Calculated properties

r2SCAN meta-GGA predicts that a film, in (100) orientation, of IrCo2Ni (approximately 10 Å in thickness, {100}-oriented with respect to the parent tetragonal axes) has a magnetic moment per atom of 1.34 Bohr magnetons per atom.